Task: estimate the r²SCAN with HSE06 band edges result for Ga-site Ni (NiGa) in monocalcium gallate (Pna21) (at (0.15, 0.24, 0.35), Wyckoff 4a) (remark: further charges may be stable).
Answer: N_unpaired (q = +1) 2, N_unpaired (q = 0) 3 and N_unpaired (q = -1) 2

Task: estimate the HSE06 result for a (100)-oriented Al2 As1 Sb1 surface (P-4m2) (terminated by AlAs over AlSb, from the bulk band edges).
Answer: ionization energy 5.2 eV

Q: What does HSE06 give for the (100) surface of La2W2O9 (P-1) (ending in O over La, from the bulk band edges)?
A: The conduction band minimum below the vacuum level is 2.9 eV.

Task: estimate the HSE06 result for a vacancy–Ca defect pair (VAl–CaLa) in rhombohedral lanthanum aluminum oxide (R-3c) (remark: the host may rearrange around Ca_La–v_Al(0); the host may rearrange around v_Al(+1)).
Answer: binding energy Eb (Ca_{La}′ + V_{Al}• -> (Ca_{La}-V_{Al})×, positive if bound) 1.31 eV

Task: estimate the r²SCAN with HSE06 band edges result for a N self-interstitial (N_{i}) in N3 Nb1 Sr2 (C2/c) (defect formation energy minimized over growth conditions) (remark: further charges may be stable).
Answer: formation energy E_f of the defect with charge +3 for a Fermi level at the top of the valence band -0.01 eV, formation energy E_f of the defect with charge +2 for a Fermi level at the top of the valence band 0.34 eV, formation energy E_f of the defect with charge +1 for a Fermi level at the top of the valence band 0.67 eV, formation energy E_f of the defect with charge 0 for a Fermi level at the top of the valence band 1.77 eV, formation energy E_f of the defect with charge -1 for a Fermi level at the top of the valence band 4.02 eV and formation energy E_f of the defect with charge -2 for a Fermi level at the top of the valence band 7.72 eV

Task: estimate the r²SCAN+rVV10 result for Li1 Pa1 Pd1 S3 (Cmcm).
Answer: formation energy -1.4 eV atom⁻¹

Task: estimate the r2SCAN result for a (121)-oriented orthorhombic inverse perovskite Ca3GeO surface (Pnma) (terminated by 4 Ca over Ca, from the bulk band edges) (remark: The ionisation energy lies outside the usual range, so it may be wrong).
Answer: ionization energy 1.7 eV

Task: estimate the r²SCAN with HSE06 band edges result for Bi-site Sn (SnBi) in Bi1 Br1 O2 Sr1 (Cmcm) (defect formation energy minimized over growth conditions).
Answer: energy of defect formation with the Fermi level at the gap centre 0.98 eV

Task: estimate the HSE06 result for a H–vacancy defect pair (H_{i}–V_{O}) in sinoite (disilicon dinitride oxide) (remark: v_O–H_i(+3) is lower with its parts further apart).
Answer: binding energy Eb (p-type limit, EF = Ev, positive if bound) -1.81 eV

Task: estimate the r²SCAN with HSE06 band edges result for O on Se's site in RuPSe (P21/c) (remark: further charges may be stable).
Answer: ZPL of the conduction-band-to-defect transition (initial charge state +2) 0.49 eV, lattice relaxation energy for electron capture by the +2 charge state 0.10 eV, luminescence peak if a centre of charge +2 captures an electron radiatively 0.40 eV and full width at half maximum of the emission band at 300 K for electron capture at charge +2 0.17 eV

Q: What does HSE06 give for a pair made of Si-site vanadium and Si-site Mg in 4H-carborundum (remark: shallow levels aren't counted)?
A: The highest stable q is 1 e and the lowest stable net charge is -2 e.

Task: estimate the HSE06 result for a Ti–Ge defect pair (TiSi–GeSi) in β-trisilicon tetranitride (remark: Ge_Si–Ti_Si(-3) has rearranged away from the named sites; some electrons of Ge_Si–Ti_Si(-3) may be the host's own).
Answer: total magnetic moment in charge state -3 1 μB

Task: estimate the r2SCAN result for a (111)-oriented Ca1 Cu1 O2 surface (Cmmm) (terminated by a half-occupied layer of O over O and CaCu).
Answer: height of occupied surface states above the valence-band maximum (VBM) 0.36 eV and scalar surface stress ½ Tr f (positive if tensile) 1.1 N/m

Q: What does r2SCAN give for a chemically disordered alloy of Zr0.875Hf0.125SiO4 (I41/amd)?
A: The ΔE_mix is 0.1 meV atom⁻¹, the solid-solution interaction parameter W is 0.004 eV per shared site, the ρ_calc is 4.92 g/cm3 and the relative volume deviation from Vegard's law is 0.0 %.

Q: What does r²SCAN+rVV10 with HSE06 band edges give for Mg-site Li (LiMg) in Mg2 Se1 Te1 (Cm) (2a site, fractional coordinates 0.75, 0, 0.21, growth limit where the defect forms most readily) (remark: further charges may be stable)?
A: The energy of defect formation with the Fermi level at the gap centre is 0.34 eV.

Q: What does r²SCAN with HSE06 band edges give for a Ge-on-Ca antisite defect (GeCa) in wollastonite-type calcium metagermanate (site multiplicity 2, Wyckoff letter i, coordinates 0.26, 0.43, 0.71) (remark: further charges may be stable)?
A: The luminescence band width at 300 K for capture of a hole by the defect with charge +1 is 0.78 eV.

Q: What does HSE06 give for a vacancy on the Hg sublattice (VHg) in β-mercuric sulfide?
A: The (+2/+1) double donor level above the valence band is 0.38 eV, the (+2/+1) double donor level below the conduction band is 0.01 eV, the (+1/0) donor level above the valence band is 0.39 eV and the (+1/0) donor level below the conduction band is 0.00 eV.

Task: estimate the RPA+ on r²SCAN's orbitals result for Ga_{i} migration in zinc-blende ZnS (charge state +1) (remark: this method missed its lab check).
Answer: migration energy for three-dimensional diffusion 0.26 eV

Task: estimate the r2SCAN result for the (011) surface of CaPd3P (Aea2) (ending in half a plane of Pd over Pd and PdP and, on the other side, ending in half a plane of Pd over Pd and P).
Answer: average surface energy of the two slab faces 1.28 J/m² and mean direction-averaged surface stress (tensile positive) 1.0 N/m

Q: What does r2SCAN give for a (100)-oriented Ba3 F3 N1 surface (P21/m) (terminated by F over Ba)?
A: The energy separation of unfilled surface states below the conduction-band bottom is 0.17 eV and the scalar surface stress ½ Tr f (positive if tensile) is -0.3 N/m.

Task: estimate the DD-RSH-CAM result for a Se-on-Zn antisite defect (SeZn) in defect chalcopyrite zinc selenogallate (I-4).
Answer: (+2/+1) double donor level above the valence band 0.35 eV, (+2/+1) double donor level below the conduction band 2.64 eV, (+1/0) donor level above the valence band 0.83 eV, (+1/0) donor level below the conduction band 2.16 eV, (0/-1) acceptor level above the valence band 2.08 eV and (0/-1) acceptor level below the conduction band 0.91 eV

Task: estimate the r2SCAN result for a (101)-oriented Cr2 Ge2 Th1 surface (I4/mmm) (terminated by Ge over Cr).
Answer: specific surface energy 1.7 J/m²

Q: What does r²SCAN+rVV10 give for the (0001) surface of 1T-NbTe2 (P-3m1) (ending in Te over Nb)?
A: The vacuum work function is 4.8 eV.

Q: What does r²SCAN with HSE06 band edges give for interstitial H in MgPd2PtO6 (Cmmm) (in equilibrium with the phases into which the crystal would decompose)?
A: The energy of defect formation with the Fermi level at the gap centre is 1.19 eV.